DFT results

DFT-HSE06 gives the point defect Fe_In in bixbyite indium(III) oxide (charge 0, spin 5/2, on the In site with 6 O at a mean 2.19 Å, about C2 symmetry, nucleus: In with 6 O at 2.12 to 2.24 Å, 3.35 Å from the atom with the most spin, mean of 2 alike) (remark: the isotropic part lacks core polarization) an isotropic hyperfine coupling constant a_iso for ¹¹⁵In of -1.52 MHz and a b(¹¹⁵In) (A∥ = a + 2b) of 0.45 MHz. optB86b-vdW on r2SCAN geometries gives Ag on N's site in Mo2N in I41/amd (remark: not checked against measurements; the host's order may not be its lowest; the perfect host can distort, which makes this less sure) a defect formation energy of dissolved Ag, chemical potentials set by bulk Ag and N2 of 7.60 eV. r2SCAN on r2SCAN+rVV10 geometries predicts that intact adsorbed Ti(NMe2)4 on bare CoSi2(111), ending in a Si-Co-Si trilayer (coverage 0.91 per nm²) has a work function with the adsorbate present of 3.24 eV. r2SCAN+rVV10 predicts that Si(nPr)Cl3 adsorbed on Ru(0001), with a quarter layer of O in hcp hollows (2×2) (coverage 0.99 per nm², reacted: split into SiC3H7Cl (on O and Ru) and 2 × Cl (on Ru), 2 Si-Cl bonds opened) (remark: not checked against measurements; other products may be lower) has an E_ads for reactive adsorption from the gas phase (negative if exothermic) of -2.88 eV. r2SCAN+rVV10 predicts that the reaction Si-N + HF → Si-F + H-N of one molecule with one Si-N bond in amorphous Si3N4 (at one 1.78 Å bond picked for a low transition state, with the attacked Si bonded to 4 N, and the leaving N to 3 Si at angles of 116° and 125° to the bond, in the product) (remark: a learned potential made the glass; the attacked bond doesn't fully break) has a d(Si–N) between the attacked and leaving atoms of 2.08 Å, a Si(attacked)–F(molecule) distance of 1.73 Å, an internuclear distance r from the transferred H to the F of the attacking molecule of 1.94 Å and a N(leaving)–H(transferred) distance of 1.03 Å. PBEsol (partly with r2SCAN force constants) + T-matrix and Boltzmann transport gives the point defect Au_Si in c-silicon (charge state +1, free-carrier scattering neglected, defect concentration 1 × 10²⁰ cm⁻³) (remark: the same calculation in r2SCAN missed its lab check on dopants that give free carriers; rough, as its electronic state depends on the k-points; the force constants are rough; sensitive to a small gap between the defect's levels) a kL (T = 300 K, boundary scattering length 20 nm) of 10.1 W/(m K), a kL (T = 300 K, boundary scattering length 100 nm) of 16.1 W/(m K) and a kL (T = 300 K, boundary scattering length 1000 nm) of 19.8 W/(m K). r2SCAN + T-matrix and Boltzmann transport gives the point defect Si_i in wurtzite gallium nitride (charge state +4, free-carrier scattering neglected, defect concentration 1 × 10²⁰ cm⁻³) (remark: this method missed its lab check on dopants that give free carriers; the defect's scattering is probably a little low) an average phonon-defect scattering rate at 1 THz of 0.19 ns⁻¹, an average phonon-defect scattering rate at 1.5 THz of 1.4 ns⁻¹, an average phonon-defect scattering rate at 2 THz of 12 ns⁻¹, an average phonon-defect scattering rate at 3 THz of 130 ns⁻¹, an average phonon-defect scattering rate at 4 THz of 140 ns⁻¹ and an average phonon-defect scattering rate at 6 THz of 170 ns⁻¹. r2SCAN+rVV10 predicts that the reaction Si-CH3 + H2 → Si-H + CH4 of one molecule with one Si-CH3 bond in organosilica glass (SiCOH) with Si:CH3 = 3:1 (model composition Si30C10O55H30) (transition-state geometry for breaking one typical 1.83 Å bond joining the target Si (neighbors: 3 O, 1 C) to the leaving C (neighbors: 3 H, 1 Si, angles to this bond 109°, 111° and 113°)) (remark: the glass is a bond-switching model; other bonds change too) has an imaginary frequency ωi of the unstable mode in an otherwise rigid glass of 1129 cm^-1, a d(Si–C) between the attacked and leaving atoms of 2.09 Å, a distance from the molecule-derived attacking H to the attacked Si site of 1.67 Å, a distance between the attacking H of the molecule and the transferred H of 1.19 Å and a C(leaving)–H(transferred) distance of 1.31 Å. DFT-r2SCAN predicts that a Ga atom (neighbours O at 1.85, 1.85, 1.86, 1.89 and 2.29 Å; nearest metal Ga at 3.00 Å; 3.01 Å from the defect) at interstitial H (charge 0; as H on metal; nearest metals Ga at 2.0 Å, Ga at 2.4 Å, Ga at 2.9 Å, Ga at 3.0 Å and Ga at 3.0 Å) in amorphous Ga-Zn oxide (Ga:Zn = 5:1) (remark: a learned potential made the glass; this form is never the stable one in HSE06) has an atomic s spin population ρs in the PAW sphere of -0.001 electrons, a np↑ − np↓ within the atomic PAW sphere of -0.001 electrons and an atomic d spin population ρd within the PAW radius of 0.001 electrons. rev-vdW-DF2 gives PF2_ads → PF_ads + F_ads on silicon-terminated Mo3Si(110) a transition-state P–F bond length for the bond being broken of 1.85 Å, a TS imaginary mode frequency with a frozen slab (absolute value) of 185 cm^-1, a net Bader charge of the adsorbate at the transition state of -0.84 e and a ZPVE correction to the forward barrier height of -0.03 eV. DD-RSH-CAM gives the point defect Co_In in InAl7N8 in Cm (chemically ordered alloy) (remark: this method missed its lab check) a lowest stable charge state q of -1 e. r2SCAN with HSE06 band edges gives the point defect Y_Ge in zincblende GeSi in F-43m (Δμi = 0 for all elements, relative to the elemental phases) (remark: not converged with the cell's size; not checked against measurements) an E_form (EF at midgap) of 2.13 eV and a preferred defect charge q with the electron chemical potential at mid-gap of -1 e.